DFT results

With B3LYP-D4/C-PCM with 12 explicit outer waters, we obtain for [Sn(C$_{5}$H$_{7}$O$_{2}$)(OH)$_{3}$(H$_{2}$O)] dissolved in water (octahedral, singlet, ligand bound by 2 carbonyl O; ligand, in any protonation state: acetylacetonate) a mean bond length from Sn to the ligand's carbonyl O of 2.115 Å, an average Sn–O(hydroxide) bond length of 2.033 Å, an average tin–water bond length of 2.207 Å, a number of solute–H···OH₂ hydrogen bonds to the outer waters of 5 and a total number of HBs accepted from the outer solvating waters of 5.